DFT results

When a mercury atom occupying a zinc lattice site in CsAuZnTe2 (space group C2/m) (1 in every 6 substituted) is calculated with PBEsol, the substitution energy E_sub is 0.54 eV.
We ran r2SCAN on palladium on a lattice site (11-fold site) in titanium (space group P6/mmm) (1 in every 36 substituted) and found that its substitution energy E_sub is -0.49 eV.
When Cd substituting for In (site 1 of 4) in In4Ga4Se7Te (space group P1) (1 in 8) is calculated with PET-OMAD-S+D3(BJ) (machine-learned potential), the substitution energy E_sub is 0.63 eV.
We ran BEEF-vdW on a cobalt atom occupying a mercury lattice site in beta-mercury(II) sulfide (1 in every 16 substituted) and found that its substitution energy E_sub is -0.17 eV.
When an indium atom occupying a tin lattice site (site 5 of 5) in Sn5Ge3Si4 (space group Pm) (1 in every 10 substituted) is calculated with HSE06, the substitution energy E_sub is 0.22 eV.
When Sb substituting for Te (site 1 of 4) in TaMoSe2Te2 (space group P3m1) (1 in 12) is calculated with SevenNet-l3i5 (machine-learned potential) (remark: doubtful: it includes the strain energy of another functional's geometry), the substitution energy E_sub is 0.49 eV.
We ran PBEsol on As substituting for Se in Sr2Fe3O3Se2 (space group Pbam) (1 in 8) and found that its substitution energy E_sub is 0.89 eV.
When Ag substituting for In in Ca2Zn2In (space group P4/mbm) (1 in 6) is calculated with MACE-MPA-0 (machine-learned potential), the substitution energy E_sub is 0.45 eV.
When F substituting for N (next to 4 Hf and 2 Zr) in HfZr3TiN5 (space group I4mm) (1 in 25) is calculated with BEEF-vdW, the substitution energy E_sub is 0.57 eV.
When Pb substituting for Si in Pt2Si (space group I4/mmm) (1 in 8) is calculated with HSE06 (remark: doubtful: it includes the strain energy of another functional's geometry), the substitution energy E_sub is 3.06 eV.
When Cu substituting for Pt in ZrPtSi (space group P63mc) (1 in 12) is calculated with r2SCAN, the substitution energy E_sub is 1.81 eV.
We ran WC on a lead atom occupying an yttrium lattice site in ThSi2-type yttrium disilicide (space group I41/amd) (1 in every 10 substituted) (remark: doubtful: it includes the strain energy of another functional's geometry) and found that its substitution energy E_sub is 3.74 eV.
We ran PBEsol on a silver atom occupying a nickel lattice site in Ti3NiGe2Si2 (space group Pm) (1 in every 4 substituted) and found that its substitution energy E_sub is 1.37 eV.
We ran r2SCAN on an yttrium atom occupying a scandium lattice site in Sc2TiNbGe2 (space group P-4m2) (1 in every 8 substituted) and found that its substitution energy E_sub is 0.17 eV.
When a germanium atom occupying an aluminum lattice site in VAl12 (space group Im-3) (1 in every 24 substituted) is calculated with PET-OMat-S (machine-learned potential), the substitution energy E_sub is 0.15 eV.
When a sodium atom occupying a potassium lattice site in tetragonal potassium metaniobate (1 in every 8 substituted) is calculated with LDA (remark: doubtful: it includes the strain energy of another functional's geometry), the substitution energy E_sub is 0.53 eV.
When a lead atom occupying a niobium lattice site in wolframite-type indium orthoniobate (1 in every 4 substituted) is calculated with r2SCAN+rVV10 (remark: doubtful: it includes the strain energy of another functional's geometry), the substitution energy E_sub is 9.24 eV.
We ran HSE06 on a chlorine atom occupying a tellurium lattice site (site 1 of 4) in Cd5Hg3Se4Te4 (space group Pm) (1 in every 8 substituted) (remark: doubtful: it includes the strain energy of another functional's geometry) and found that its substitution energy E_sub is 0.11 eV.
We ran LDA on a platinum atom occupying a copper lattice site (next to 8 Cu and 4 Rh) in Rh2Cu5 (space group P-1) (1 in every 20 substituted) (remark: doubtful: it includes the strain energy of another functional's geometry) and found that its substitution energy E_sub is -0.26 eV.
We ran r2SCAN on a copper atom occupying a gold lattice site in Ca2PtAu (space group P4/mmm) (1 in every 8 substituted) and found that its substitution energy E_sub is 1.58 eV.
When Ba substituting for La in Ca3LaPd4 (space group P4/mmm) (1 in 4) is calculated with r2SCAN, the substitution energy E_sub is 0.85 eV.
We ran PET-MAD-S 1.6 (machine-learned potential) on W substituting for Zr in ScZr3O (space group R-3m) (1 in 21) and found that its substitution energy E_sub is 1.65 eV.
When a barium atom occupying a potassium lattice site (9-fold site) in K2HZnSbS4 (space group P-1) (1 in every 8 substituted) is calculated with BEEF-vdW, the substitution energy E_sub is -0.50 eV.
We ran GAM on an arsenic atom occupying a silicon lattice site in Cu7Si (space group Fm-3m) (1 in every 4 substituted) (remark: doubtful: it includes the strain energy of another functional's geometry) and found that its substitution energy E_sub is 1.36 eV.